* splitting of adsorbed Ta(NH2)F3 into adsorbed Ta(NH2)F2 and one fluorine adatom on the nitrogen-terminated (10-11) plane of epsilon-phase TaN: harmonic transition-state theory on RPBE//rev-vdW-DF2 log10 of the forward rate constant in s⁻¹ (200 °C) 10.0, log10 of the forward rate constant in s⁻¹ (300 °C) 10.6, log10 of the forward rate constant in s⁻¹ (400 °C) 11.1, log10 of the backward rate constant in s⁻¹ (300 °C, per site at unit coverages) 5.0
* O-deficient site (V_O) with added N close to the a-SiO2/a-InGaZnO4 interface, 1.2 Å deep in a-InGaZnO4, measured from interface 2: HISS (remark: one site in one model; the same calculation in HSE06 missed its lab check) transition level above valence band of amorphous InGaZnO4 (0/-1) 1.88 eV
* Hf0.5Zr0.5O2:Ga (6.25 cat%) in the monoclinic P21/c phase with compensating V_O on 1.56% of sites, lattice-matched to the polar phase's (001) plane under -2% biaxial strain, own minimum-energy orientation, cation disorder from a single Hf15Zr15Ga2O63 SQS: r²SCAN+rVV10 (remark: not checked against measurements) energy relative to the polar Pca21 film -26.8 meV per formula unit
* substitutional Si on the Ni site at the NiAl(110)/Ru(0001) coincidence interface, one solute atom per 0.93 nm², with Ru strained -0.2% and -2.2% to fit a 8:15 surface-cell match at 30° rotation: RPBE (remark: the same calculation in r2SCAN missed its lab check; an idealized interface, with no sites tried inside the Ru; the conductor would break within itself first) Rice-Wang change in the work of separation per solute atom (negative if embrittling) (solute on the NiAl fracture surface) 0.63 eV
* removal of one iodine atom from an isolated PtI3 molecule to leave PtI2: PBE0-D3(BJ)//ωB97X-D3(BJ) (remark: not checked against measurements; includes a large, rough spin-orbit shift) bond dissociation energy at 0 K 1.42 eV
* P replacing Al at the (112)[1-10] STGB in θ-CuAl2, one impurity atom per 0.83 nm²: PBEsol (remark: not checked against measurements; the fracture surfaces are metastable) Rice-Wang change in the work of separation per solute atom (negative if embrittling) (solute left where the cleavage finds it) -1.05 eV
* HCOOH(ads) on Mo(110): detailed balance with unit sticking on r²SCAN+rVV10//rev-vdW-DF2 (remark: the same calculation in rev-vdW-DF2 missed its lab check on binding energies) log10 of the desorption rate constant in s⁻¹ (200 °C) -2.5, log10 of the desorption rate constant in s⁻¹ (300 °C) 1.0, log10 of the desorption rate constant in s⁻¹ (400 °C) 3.5
* clean NiSi(010) (Pnma setting, b the shortest axis), inhibitor layer of (dimethylamino)trimethylsilane (bound by SiMe3(NMe2) → SiC5H14N* + ½ H2), surface cell area 1.13 nm²: RPBE//r²SCAN+rVV10 (remark: r2SCAN+rVV10 missed its lab check on layers' densities and losses; another form might fill its gaps; the full layer is bonded otherwise than a lone molecule; the slab has a lower form) saturation coverage (until sites run out or further molecules gain over 0.5 eV less than the first) 0.9 molecules per nm²
* a-InGaZnO4 obtained at a quenching rate of 270 K ps⁻¹, Ga atom (bonded to 4 O; 3.50 Å from the defect) at interstitial H (charge -1; as a hydroxyl; nearest metals In at 2.5 Å, In at 2.5 Å, In at 2.8 Å, Zn at 2.8 Å and In at 3.0 Å): r2SCAN (remark: not checked against measurements; a learned potential made the glass; metals trap two of the electrons, and in HSE06 such forms are almost never as stable as charge +1; without the cell's charged background, about 0.2 eV higher per unit of positive charge; with the core hole its sign may differ) initial-state Ga 1s binding-energy shift (relative to its element's mean in the defect-free film) -0.08 eV, initial-state Ga 1s binding-energy shift (relative to the same atom without the defect) -0.15 eV
* 4-layer MoS2 with AbA BcB CaC AbA stacking, stacking listed bottom to top, anions in uppercase: LDA (remark: not checked against measurements; the LDA lacks long-range dispersion) interlayer binding energy (per interface) 12.64 meV/Å²
* Ir(111), with a quarter layer of O in fcc hollows (2×2), surface Ir atom (bonded to 9 Ir, and to S of the adsorbate; 1.1 Å below the adsorbate-free surface's top heavy atom) beside intact adsorbed BuSH, coverage 0.98 per nm²: RPBE ΔSCF on r²SCAN+rVV10 geometries (remark: its lab check passed, but had no case like this) core-level Ir 4f7/2 binding energy (from the Fermi level, calibrated to one measured line) 60.49 eV, core-level Ir 4f7/2 binding-energy shift (relative to the substrate's own line) -0.31 eV
* the reaction Ti(NH2)Cl3* → Ti(NH)Cl3* + H* on N/Ti-terminated TiN(100): r²SCAN+rVV10//rev-vdW-DF2 (remark: the same calculation in rev-vdW-DF2 missed its lab check) activation barrier from the adsorbed reactant 1.43 eV